the step H2* + Cl* → HCl* + H* on Rh(111) with a preadsorbed Cl coverage of 4.0 nm⁻² (surface cell area 1.01 nm²) was studied in harmonic transition-state theory on rev-vdW-DF2 (remark: this method missed its lab check on clean surfaces' barriers; a stray imaginary mode, so a lower structure may lie near; DFT didn't follow the whole path), where its common logarithm of the rate constant of the forward reaction in s⁻¹ per site, at 200 °C and unit coverages equals 6.3, its common logarithm of the rate constant of the forward reaction in s⁻¹ per site, at 300 °C and unit coverages equals 7.7 and its common logarithm of the rate constant of the forward reaction in s⁻¹ per site, at 400 °C and unit coverages equals 8.6.
the reaction Al(hfac)(CH3)* → Al(hfac)* + CH3* on Ru(0001) (hfac: hexafluoroacetylacetonate) was studied in harmonic transition-state theory on r2SCAN+rVV10//rev-vdW-DF2 (remark: the same calculation in rev-vdW-DF2 missed its lab check on barriers), where its base-10 logarithm of the forward reaction rate constant in s⁻¹ at 200 °C equals 3.4, its base-10 logarithm of the forward reaction rate constant in s⁻¹ at 300 °C equals 4.9, its base-10 logarithm of the forward reaction rate constant in s⁻¹ at 400 °C equals 5.9 and its lg(k_rev/s⁻¹) at 300 °C, site-normalised, unit coverages equals 6.3.
the elementary step SiHF* + * → SiH* + F* on CoSi2(111) with Si termination was studied in harmonic transition-state theory on r2SCAN+rVV10//rev-vdW-DF2 (remark: the same calculation in rev-vdW-DF2 missed its lab check on barriers), where its base-10 logarithm of the forward reaction rate constant in s⁻¹ at 200 °C equals 1.5, its base-10 logarithm of the forward reaction rate constant in s⁻¹ at 300 °C equals 3.5, its base-10 logarithm of the forward reaction rate constant in s⁻¹ at 400 °C equals 4.8 and its lg(k_rev/s⁻¹) at 300 °C, site-normalised, unit coverages equals 3.9.
Within harmonic transition-state theory on rev-vdW-DF2, the reaction chain-C6* → 2 CCC* on Si-terminated IrSi(011) (axes b < a < c) (chain-C6: a chain of bare carbon atoms) (remark: this method missed its lab check on barriers) is found to have a base-10 logarithm of the forward reaction rate constant in s⁻¹ at 200 °C of 1.1, a base-10 logarithm of the forward reaction rate constant in s⁻¹ at 300 °C of 3.0, a base-10 logarithm of the forward reaction rate constant in s⁻¹ at 400 °C of 4.4 and a lg(k_rev/s⁻¹) at 300 °C, site-normalised, unit coverages of 9.0.
Within harmonic transition-state theory on RPBE//rev-vdW-DF2, the reaction Mo(CH2CHCH2)Cp(CO)2* → Mo(CH2CHCH)Cp(CO)2* + H* on Mo(110) precovered with 4.6 H per nm² (surface cell area 1.75 nm²) (remark: a bond is so stretched that an adsorbate may be little more than its pieces; an adsorbed state may be short-lived; may be too fast, as any rise to the separated fragments isn't counted) is found to have a base-10 logarithm of the forward reaction rate constant in s⁻¹ at 200 °C of 7.5, a base-10 logarithm of the forward reaction rate constant in s⁻¹ at 300 °C of 8.5 and a base-10 logarithm of the forward reaction rate constant in s⁻¹ at 400 °C of 9.2.
the dissociation step *CH2C → *CH2 + *C on the (110) facet of RhAl terminated by both Al and Rh was studied in harmonic transition-state theory on RPBE//rev-vdW-DF2, where its base-10 logarithm of the forward reaction rate constant in s⁻¹ at 200 °C equals -9.9, its base-10 logarithm of the forward reaction rate constant in s⁻¹ at 300 °C equals -5.9, its base-10 logarithm of the forward reaction rate constant in s⁻¹ at 400 °C equals -3.0 and its lg(k_rev/s⁻¹) at 300 °C, site-normalised, unit coverages equals 8.0.
Within harmonic transition-state theory on RPBE//rev-vdW-DF2, the decomposition of adsorbed Ta(CH3)(NH3)Cl2 to adsorbed Ta(CH3)(NH2)Cl2 and adsorbed H on the nitrogen-terminated (10-11) face of ε-TaN is found to have a base-10 logarithm of the forward reaction rate constant in s⁻¹ at 200 °C of 6.9, a base-10 logarithm of the forward reaction rate constant in s⁻¹ at 300 °C of 8.1, a base-10 logarithm of the forward reaction rate constant in s⁻¹ at 400 °C of 8.8 and a lg(k_rev/s⁻¹) at 300 °C, site-normalised, unit coverages of -3.5.
Within harmonic transition-state theory on optB88-vdW//rev-vdW-DF2, the reaction CHCHCHCCO* → CHCHCH* + CCO* on Cu(111) (remark: the same calculation in rev-vdW-DF2 missed its lab check on barriers) is found to have a base-10 logarithm of the forward reaction rate constant in s⁻¹ at 200 °C of 4.2, a base-10 logarithm of the forward reaction rate constant in s⁻¹ at 300 °C of 5.7, a base-10 logarithm of the forward reaction rate constant in s⁻¹ at 400 °C of 6.8 and a lg(k_rev/s⁻¹) at 300 °C, site-normalised, unit coverages of 7.5.
Within harmonic transition-state theory on r2SCAN+rVV10//rev-vdW-DF2, the surface reaction CH3F* → CH3* + F* on the Si-terminated PtSi(011) surface (axes b < a < c) (remark: the same calculation in rev-vdW-DF2 missed its lab check on barriers) is found to have a base-10 logarithm of the forward reaction rate constant in s⁻¹ at 200 °C of 9.8, a base-10 logarithm of the forward reaction rate constant in s⁻¹ at 300 °C of 10.2, a base-10 logarithm of the forward reaction rate constant in s⁻¹ at 400 °C of 10.4, a lg(k_rev/s⁻¹) at 300 °C, site-normalised, unit coverages of -20.9 and a common logarithm of the reaction probability per molecule striking the surface from the gas at 300 °C of -1.9.
the reaction Co(Cp)* + H* → Co* + CpH* on Co/Si-terminated CoSi(100) was studied in harmonic transition-state theory on optB88-vdW//rev-vdW-DF2 (remark: the same calculation in rev-vdW-DF2 missed its lab check on barriers; the saddle is only one stage's, and another may be higher; DFT didn't follow the whole path), where its common logarithm of the rate constant of the forward reaction in s⁻¹ per site, at 200 °C and unit coverages equals -21.0, its common logarithm of the rate constant of the forward reaction in s⁻¹ per site, at 300 °C and unit coverages equals -15.3, its common logarithm of the rate constant of the forward reaction in s⁻¹ per site, at 400 °C and unit coverages equals -11.2 and its lg(k_rev/s⁻¹) at 300 °C, site-normalised, unit coverages equals -0.8.
Within harmonic transition-state theory on r2SCAN+rVV10//rev-vdW-DF2, the reaction CH3NH* → CH3N* + H* on Si-terminated MnP-type RhSi(011) (axes b < a < c) (remark: the same calculation in rev-vdW-DF2 missed its lab check on barriers) is found to have a base-10 logarithm of the forward reaction rate constant in s⁻¹ at 200 °C of -4.9, a base-10 logarithm of the forward reaction rate constant in s⁻¹ at 300 °C of -1.9, a base-10 logarithm of the forward reaction rate constant in s⁻¹ at 400 °C of 0.2 and a lg(k_rev/s⁻¹) at 300 °C, site-normalised, unit coverages of 8.3.
the elementary step CHNH2* + * → CHNH* + H* on Al3Ti(110) with Al termination was studied in harmonic transition-state theory on r2SCAN+rVV10//rev-vdW-DF2 (remark: the same calculation in rev-vdW-DF2 missed its lab check on barriers), where its base-10 logarithm of the forward reaction rate constant in s⁻¹ at 200 °C equals 3.7, its base-10 logarithm of the forward reaction rate constant in s⁻¹ at 300 °C equals 5.3, its base-10 logarithm of the forward reaction rate constant in s⁻¹ at 400 °C equals 6.4 and its lg(k_rev/s⁻¹) at 300 °C, site-normalised, unit coverages equals 2.4.
Within harmonic transition-state theory on optB88-vdW//rev-vdW-DF2, the reaction HCl* → Cl* + H* on Si-terminated tetragonal MoSi2(112) precovered with 8.1 Cl per nm² (surface cell area 1.24 nm²) (remark: the same calculation in rev-vdW-DF2 missed its lab check on clean surfaces' barriers; the surface itself rearranges; the layer rearranges into a lower form than its reference; the layer has a lower arrangement that the search missed; counts from the reactant's rearranged layer; the top may be too high, as its layer is in a higher form than the reactant's; may include a further rebuilding of the surface) is found to have a base-10 logarithm of the forward reaction rate constant in s⁻¹ at 200 °C of 1.2, a base-10 logarithm of the forward reaction rate constant in s⁻¹ at 300 °C of 3.0 and a base-10 logarithm of the forward reaction rate constant in s⁻¹ at 400 °C of 4.2.
H elimination from adsorbed cyclo[C(CHCH2)CHCHCHCH] to adsorbed cyclo[C(CHCH)CHCHCHCH] plus adsorbed H on the Al-terminated RuAl(100) surface was studied in harmonic transition-state theory on optB88-vdW//rev-vdW-DF2 (remark: the same calculation in rev-vdW-DF2 missed its lab check on barriers), where its base-10 logarithm of the forward reaction rate constant in s⁻¹ at 200 °C equals -0.3, its base-10 logarithm of the forward reaction rate constant in s⁻¹ at 300 °C equals 2.1, its base-10 logarithm of the forward reaction rate constant in s⁻¹ at 400 °C equals 3.8 and its lg(k_rev/s⁻¹) at 300 °C, site-normalised, unit coverages equals 6.1.
Within harmonic transition-state theory on RPBE//rev-vdW-DF2, the reaction Ti(NH3)CpCl2* → Ti(NH2)CpCl2* + H* on N/Ti-terminated TiN(100) is found to have a base-10 logarithm of the forward reaction rate constant in s⁻¹ at 200 °C of 2.2, a base-10 logarithm of the forward reaction rate constant in s⁻¹ at 300 °C of 3.9, a base-10 logarithm of the forward reaction rate constant in s⁻¹ at 400 °C of 5.0 and a lg(k_rev/s⁻¹) at 300 °C, site-normalised, unit coverages of -0.3.
the splitting of surface-bound SiCl2N(CH3)2 into surface-bound SiClN(CH3)2 and one chlorine adatom on the silicon/titanium-terminated (131) face of C54 TiSi2 (a-axis shortest, c-axis longest) was studied in harmonic transition-state theory on rev-vdW-DF2 (remark: this method missed its lab check on barriers; a reactant or product has no intact minimum), where its base-10 logarithm of the forward reaction rate constant in s⁻¹ at 200 °C equals 12.5, its base-10 logarithm of the forward reaction rate constant in s⁻¹ at 300 °C equals 12.6 and its base-10 logarithm of the forward reaction rate constant in s⁻¹ at 400 °C equals 12.6.
Within harmonic transition-state theory on optB88-vdW//rev-vdW-DF2, the surface reaction Al(CH3)2* + TaCl5* ⟶ Al(CH3)2Cl* + TaCl4* on the Al-terminated Al3Ta(110) slab (remark: the same calculation in rev-vdW-DF2 missed its lab check on barriers) is found to have a common logarithm of the rate constant of the forward reaction in s⁻¹ per site, at 200 °C and unit coverages of 12.1, a common logarithm of the rate constant of the forward reaction in s⁻¹ per site, at 300 °C and unit coverages of 12.1 and a common logarithm of the rate constant of the forward reaction in s⁻¹ per site, at 400 °C and unit coverages of 12.1.
Within harmonic transition-state theory on RPBE//rev-vdW-DF2, the reaction RuH* + H* → Ru* + H2* on Ru/Si-terminated CsCl-type RuSi(110) (remark: a lower path, on which other bonds change too, may exist) is found to have a common logarithm of the rate constant of the forward reaction in s⁻¹ per site, at 200 °C and unit coverages of -1.3, a common logarithm of the rate constant of the forward reaction in s⁻¹ per site, at 300 °C and unit coverages of 1.1, a common logarithm of the rate constant of the forward reaction in s⁻¹ per site, at 400 °C and unit coverages of 2.8 and a lg(k_rev/s⁻¹) at 300 °C, site-normalised, unit coverages of 3.8.
Within harmonic transition-state theory on rev-vdW-DF2, *CCH2CHC → *CCHCHC + *H over Ir(211) (remark: this method missed its lab check on barriers) is found to have a base-10 logarithm of the forward reaction rate constant in s⁻¹ at 200 °C of 4.3, a base-10 logarithm of the forward reaction rate constant in s⁻¹ at 300 °C of 5.8, a base-10 logarithm of the forward reaction rate constant in s⁻¹ at 400 °C of 6.9 and a lg(k_rev/s⁻¹) at 300 °C, site-normalised, unit coverages of 2.4.
the loss of one N atom from adsorbed CH3CH(CH3)NCHCHN to the Ni/Si-terminated NiSi(111) surface, leaving CH3CH(CH3)NCHCH* and N* was studied in harmonic transition-state theory on rev-vdW-DF2 (remark: this method missed its lab check on barriers), where its base-10 logarithm of the forward reaction rate constant in s⁻¹ at 200 °C equals 1.7, its base-10 logarithm of the forward reaction rate constant in s⁻¹ at 300 °C equals 3.6, its base-10 logarithm of the forward reaction rate constant in s⁻¹ at 400 °C equals 5.0 and its lg(k_rev/s⁻¹) at 300 °C, site-normalised, unit coverages equals -2.4.
Within harmonic transition-state theory on optB88-vdW//rev-vdW-DF2, the reaction Al(CH3CH(CH2)CH3)3Cl* → Al(CH3CH(CH2)CH3)2Cl* + CH3CH(CH2)CH3* on Al-terminated γ-TiAl(110) (remark: the same calculation in rev-vdW-DF2 missed its lab check on barriers; only an estimate, as no saddle converged) is found to have a base-10 logarithm of the forward reaction rate constant in s⁻¹ at 200 °C of 9.2, a base-10 logarithm of the forward reaction rate constant in s⁻¹ at 300 °C of 9.9, a base-10 logarithm of the forward reaction rate constant in s⁻¹ at 400 °C of 10.4 and a lg(k_rev/s⁻¹) at 300 °C, site-normalised, unit coverages of 8.1.
AlI2* → AlI* + I* on the Al-terminated θ-CuAl2(001) surface was studied in harmonic transition-state theory on r2SCAN+rVV10//rev-vdW-DF2 (remark: the same calculation in rev-vdW-DF2 missed its lab check on barriers), where its base-10 logarithm of the forward reaction rate constant in s⁻¹ at 200 °C equals 8.6, its base-10 logarithm of the forward reaction rate constant in s⁻¹ at 300 °C equals 9.3, its base-10 logarithm of the forward reaction rate constant in s⁻¹ at 400 °C equals 9.8 and its lg(k_rev/s⁻¹) at 300 °C, site-normalised, unit coverages equals 10.0.
Within harmonic transition-state theory on r2SCAN+rVV10//rev-vdW-DF2, the reaction MoO(NH2)Cl2* → MoO(NH2)Cl* + Cl* on Mo/N-terminated β-Mo2N(001) (remark: the same calculation in rev-vdW-DF2 missed its lab check on barriers; the program warned about an electronic state) is found to have a base-10 logarithm of the forward reaction rate constant in s⁻¹ at 200 °C of 7.2, a base-10 logarithm of the forward reaction rate constant in s⁻¹ at 300 °C of 8.2, a base-10 logarithm of the forward reaction rate constant in s⁻¹ at 400 °C of 9.0 and a lg(k_rev/s⁻¹) at 300 °C, site-normalised, unit coverages of 9.2.